{"compound": "Sc8Ge4N", "space_group": "R-3m, no. 166", "system": "at 5 GPa", "method": "mTASK", "remark": "doubtful: the average over energy may be far from the value at the Fermi level itself, and can even change the other way", "density of states within about 0.4 eV of the Fermi energy [states/eV per atom]": 0.729}
{"compound": "Y5Ga3", "space_group": "P63/mcm, no. 193", "method": "DFT-LDA", "density of states within about 0.4 eV of the Fermi energy [states/eV per atom]": 1.228}
{"compound": "Cr5B3", "space_group": "I4/mcm", "method": "DFT (r2SCAN)", "density of states within about 0.4 eV of the Fermi energy [states/eV per atom]": 0.748}
{"compound": "Pt4S", "space_group": "P-421c", "method": "mBEEF", "density of states within about 0.4 eV of the Fermi energy [states/eV per atom]": 0.596}
{"compound": "CoAlY", "space_group": "Pnma, no. 62", "method": "vdW-DF-C09", "density of states within about 0.4 eV of the Fermi energy [states/eV per atom]": 0.745}
{"compound": "FeNi7B4", "space_group": "Cmm2, no. 35", "method": "HSE12", "density of states within about 0.4 eV of the Fermi energy [states/eV per atom]": 0.201, "spin polarization near the Fermi level [%]": -12.27, "max. atomic spin moment m_s [Bohr magnetons]": 3.139}
{"compound": "PdCuIn", "space_group": "P-6m2, no. 187", "system": "on the lattice of AgCuIn", "method": "LDA (VWN)", "density of states within about 0.4 eV of the Fermi energy [states/eV per atom]": 0.370}
{"compound": "Nb4AlC3 MAX phase", "method": "DFT (PBEsol)", "density of states within about 0.4 eV of the Fermi energy [states/eV per atom]": 0.306}
{"compound": "Pt2PdNi4", "space_group": "R3m, no. 160", "system": "no spin", "method": "DFT (PBEsol)", "density of states within about 0.4 eV of the Fermi energy [states/eV per atom]": 2.112, "relative energy E_rel (FM-initialized state taken as zero) [meV per Ni atom]": 57.01}
{"compound": "Ti3Co3RuAl", "space_group": "C2221, no. 20", "method": "BEEF-vdW", "density of states within about 0.4 eV of the Fermi energy [states/eV per atom]": 0.718, "spin polarization near the Fermi level [%]": 33.33, "max. atomic spin moment m_s [Bohr magnetons]": 0.842}
{"compound": "niobium diselenide (NbSe2)", "space_group": "Pa-3, no. 205", "method": "DFT-LDA", "density of states within about 0.4 eV of the Fermi energy [states/eV per atom]": 1.141, "Voigt–Reuss–Hill shear modulus [GPa]": 30.53, "Young's modulus (Voigt–Reuss–Hill average) [GPa]": 84.33, "VRH Poisson's ratio": 0.381, "polycrystalline longitudinal elastic wave velocity v_l [km s⁻¹]": 4.894, "isotropic aggregate V_S [km s⁻¹]": 2.144}
{"compound": "Ru5NiAl6", "space_group": "Cmmm, no. 65", "method": "DFT (PBEsol)", "density of states within about 0.4 eV of the Fermi energy [states/eV per atom]": 0.613}
{"compound": "HfVSe3Te", "space_group": "Pm, no. 6", "method": "rVV10", "density of states within about 0.4 eV of the Fermi energy [states/eV per atom]": 0.550, "spin polarization near the Fermi level [%]": 66.27, "max. atomic spin moment m_s [Bohr magnetons]": 1.392}
{"compound": "AlTeS", "space_group": "P21/c, no. 14", "system": "+4.5% shear strain between [010] and [001]", "method": "BEEF-vdW", "density of states within about 0.4 eV of the Fermi energy [states/eV per atom]": 0.210}
{"compound": "TaCo2B", "space_group": "P21/c, no. 14", "method": "DFT-LDA", "density of states within about 0.4 eV of the Fermi energy [states/eV per atom]": 0.823}
{"compound": "La4FeCuCo2Ge8", "space_group": "Cm, no. 8", "system": "at 2.5 GPa", "method": "HSEsol+SOC", "density of states within about 0.4 eV of the Fermi energy [states/eV per atom]": 0.314}
{"compound": "SrMg2Pt4Si4", "space_group": "I-42m, no. 121", "system": "at 5 GPa", "method": "DFT (r2SCAN)", "density of states within about 0.4 eV of the Fermi energy [states/eV per atom]": 0.269}
{"compound": "B2NAs", "space_group": "P3m1", "method": "optB88-vdW", "density of states within about 0.4 eV of the Fermi energy [states/eV per atom]": 0.204}
{"compound": "Hf2CoIn", "space_group": "P4/mmm, no. 123", "system": "spins ferromagnetic", "method": "HISS", "density of states within about 0.4 eV of the Fermi energy [states/eV per atom]": 0.490, "spin polarization near the Fermi level [%]": 6.91, "max. atomic spin moment m_s [Bohr magnetons]": 1.703}
{"compound": "Ni3PdPt4Pb4", "space_group": "I4mm, no. 107", "system": "+3% biaxial strain in the (100) plane", "method": "DFT (r2SCAN)", "density of states within about 0.4 eV of the Fermi energy [states/eV per atom]": 0.753, "total energy per atom referenced to zero strain [meV per atom]": 6.800, "avg. in-plane stress (+ = tension) [GPa]": 1.941}
{"compound": "Ca4Ir2PdPtN4", "space_group": "Fmmm, no. 69", "method": "BLYP", "density of states within about 0.4 eV of the Fermi energy [states/eV per atom]": 0.368}
{"compound": "Y3TiAl2O9", "space_group": "P-3m1, no. 164", "method": "DFT (r2SCAN)", "density of states within about 0.4 eV of the Fermi energy [states/eV per atom]": 0.258, "spin polarization near the Fermi level [%]": 62.27, "max. atomic spin moment m_s [Bohr magnetons]": 0.512}
{"compound": "HfAlNbN3", "space_group": "P3m1, no. 156", "method": "hybrid DFT (HSE06)", "density of states within about 0.4 eV of the Fermi energy [states/eV per atom]": 0.148}
{"compound": "TiRu6Si5", "space_group": "Cmmm", "system": "+1% uniaxial strain along [010], other dimensions held", "method": "DFT (PBEsol)", "density of states within about 0.4 eV of the Fermi energy [states/eV per atom]": 0.205, "total energy per atom referenced to zero strain [meV per atom]": 1.653, "stress along the uniaxial loading direction (positive for tension) [GPa]": 4.144}
{"compound": "CoRh6Ni", "space_group": "I4/mmm, no. 139", "system": "on the lattice of CoRh6Pt", "method": "hybrid DFT (HSE06)", "density of states within about 0.4 eV of the Fermi energy [states/eV per atom]": 0.763, "spin polarization near the Fermi level [%]": -21.38, "max. atomic spin moment m_s [Bohr magnetons]": 2.517}
{"compound": "Sr6ZnAl", "space_group": "Pmmm, no. 47", "method": "DFT (PBEsol)", "density of states within about 0.4 eV of the Fermi energy [states/eV per atom]": 0.985}
{"compound": "In2GaAs3", "space_group": "C2/m", "system": "-1% biaxial strain in the (001) plane", "method": "DFT (r2SCAN)", "density of states within about 0.4 eV of the Fermi energy [states/eV per atom]": 0.298, "total energy per atom referenced to zero strain [meV per atom]": 2.385, "avg. in-plane stress (+ = tension) [GPa]": -1.543}
{"compound": "AuSnSb", "space_group": "P213, no. 198", "method": "MS1", "density of states within about 0.4 eV of the Fermi energy [states/eV per atom]": 0.397}
{"compound": "Sc2BiSb", "space_group": "P63/mmc, no. 194", "method": "DFT (PBEsol)", "density of states within about 0.4 eV of the Fermi energy [states/eV per atom]": 0.306, "total energy with respect to the P3m1 configuration with 25% unlike-atom pairs [meV per atom]": -5.846}
{"compound": "In4Al2N3As3", "space_group": "P3m1, no. 156", "method": "TM", "density of states within about 0.4 eV of the Fermi energy [states/eV per atom]": 0.129}
{"compound": "NbZr3SnO10", "space_group": "R3m", "method": "DFT (r2SCAN)", "density of states within about 0.4 eV of the Fermi energy [states/eV per atom]": 0.242}
{"compound": "MnCoPt6", "space_group": "P4mm, no. 99", "method": "DFT (PBEsol)", "density of states within about 0.4 eV of the Fermi energy [states/eV per atom]": 1.119, "max. atomic spin moment m_s [Bohr magnetons]": 3.720}